Ta2ZrC3 (Immm, #71), (001) surface, 4.8 Å thick / vdW-DF-cx / DOS near E_F (about ±0.2 eV): 0.686 states/eV per atom
Nb2Ta (Fmmm, #69), (001) surface, 21.1 Å thick / LDA (VWN) / DOS near E_F (about ±0.2 eV): 1.408 states/eV per atom